amorphous Ga-Zn oxide (Ga:Zn = 1:5), Zn atom (bonded to 3 O at 1.86 to 1.89 Å), defect-free, quenched sample 4 by LAK on r²SCAN geometries (remark: such values missed their lab check; a learned potential made the glass) → ⁶⁷Zn quadrupole coupling C_Q (eQV_zz/h) 58.5 MHz
amorphous In-Zn oxide (In:Zn = 1:2), Zn atom (bonded to 4 O and 1 H; to 4 O without the defect; 1.87 Å from the defect) at interstitial H (charge -1; as H on metal; nearest metals In at 1.8 Å, Zn at 1.9 Å, Zn at 2.1 Å, In at 2.9 Å and In at 2.9 Å) by LAK on r²SCAN geometries (remark: such values missed their lab check; a learned potential made the glass; usually not the lowest form at this charge) → ⁶⁷Zn quadrupole coupling C_Q (eQV_zz/h) 26.1 MHz
amorphous Ga-Zn-O with Ga:Zn = 1:2, Zn atom (bonded to 4 O; 3.44 Å from the defect) at an O vacancy with one H 3.9 Å away (charge -1; as H on metal; the missing O was bonded to 1 Ga and 3 Zn; the metals nearest to the vacant site are Zn at 1.5 Å, Zn at 1.6 Å, Zn at 1.8 Å, Zn at 2.0 Å and Zn at 3.3 Å) by DFT (r2SCAN) (remark: such values missed their lab check; a learned potential made the glass; metals trap two of the electrons, and in HSE06 such forms are almost never as stable as charge +1; the sign means little, as η is near 1) → ⁶⁷Zn quadrupole coupling C_Q (eQV_zz/h) 9.7 MHz, EFG tensor asymmetry 0.97
low-density a-InGaZnO₄ model with ρ = 4.75 g·cm⁻³, Zn atom (bonded to 4 O; 2.40 Å from the defect) at two interstitial H from a split H2 (charge 0; as one H on metal and a hydroxyl; the metals nearest to either H are In at 1.7 Å, Zn at 2.4 Å, Zn at 2.4 Å, In at 2.8 Å and Zn at 3.4 Å) by HSE06 on r²SCAN geometries (remark: such values missed their lab check; a learned potential made the glass; the structure isn't a minimum in HSE06; the sign means little, as η is near 1) → ⁶⁷Zn quadrupole coupling C_Q (eQV_zz/h) -15.2 MHz
amorphous In-Zn-O with In:Zn = 1:5, Zn atom (bonded to 4 O; 3.71 Å from the defect) at an O vacancy (charge +2; the missing O was bonded to 2 In and 2 Zn; nearest metals In at 2.2 Å, Zn at 2.2 Å, In at 2.4 Å, Zn at 2.5 Å and Zn at 3.2 Å) by DFT (r2SCAN) (remark: such values missed their lab check; a learned potential made the glass; the structure isn't a minimum in HSE06) → ⁶⁷Zn quadrupole coupling C_Q (eQV_zz/h) 23.7 MHz, EFG tensor asymmetry 0.76
amorphous Ga-Zn oxide (Ga:Zn = 1:1), Zn atom (neighbours O at 1.95, 1.98, 2.06, 2.10 and 2.44 Å; nearest metal Zn at 2.98 Å; 3.72 Å from the defect) at interstitial H (charge +1; as a hydroxyl; nearest metals Ga at 2.4 Å, Ga at 2.5 Å, Ga at 2.6 Å, Zn at 2.9 Å and Zn at 3.1 Å) by DFT (r2SCAN) (remark: such values missed their lab check; a learned potential made the glass; includes a lasting rearrangement of the glass) → ⁶⁷Zn quadrupole coupling C_Q (eQV_zz/h) 18.4 MHz, EFG tensor asymmetry 0.60
amorphous InGaZnO_x (In/Ga/Zn molar ratio 2/1/3), Zn atom (bonded to 5 O; 3.41 Å from the defect) at an O vacancy (charge 0; the missing O was bonded to 1 In, 1 Ga and 2 Zn; nearest metals Zn at 1.6 Å, Zn at 1.6 Å, In at 2.0 Å, Ga at 2.3 Å and Zn at 3.3 Å) by HSE06 on r²SCAN geometries (remark: such values missed their lab check; a learned potential made the glass) → ⁶⁷Zn quadrupole coupling C_Q (eQV_zz/h) -21.1 MHz
amorphous In-Zn-O with In:Zn = 1:3, Zn atom (bonded to 3 O and 1 H; to 4 O without the defect; 1.73 Å from the defect) at an O vacancy with one H 3.4 Å away (charge -1; as H on metal; the missing O was bonded to 3 In and 1 Zn; the metals nearest to the vacant site are In at 1.7 Å, Zn at 2.0 Å, Zn at 2.2 Å, Zn at 2.7 Å and Zn at 3.0 Å) by DFT (r2SCAN) (remark: such values missed their lab check; a learned potential made the glass; it may ionize in a larger cell; metals trap two of the electrons, and in HSE06 such forms are almost never as stable as charge +1) → ⁶⁷Zn quadrupole coupling C_Q (eQV_zz/h) 14.0 MHz, EFG tensor asymmetry 0.83
amorphous Ga-Zn-O with Ga:Zn = 2:1, Zn atom (bonded to 3 O; to 4 O without the defect; 3.72 Å from the defect) at an O vacancy holding one H (charge -1; as H on metal; the missing O was bonded to 2 Ga and 2 Zn; nearest metals Ga at 1.8 Å, Zn at 2.1 Å, Zn at 2.1 Å, Ga at 2.4 Å and Ga at 3.3 Å) by HSE06 on r²SCAN geometries (remark: such values missed their lab check; a learned potential made the glass; metals trap two of the electrons; includes a lasting rearrangement of the glass) → ⁶⁷Zn quadrupole coupling C_Q (eQV_zz/h) 56.8 MHz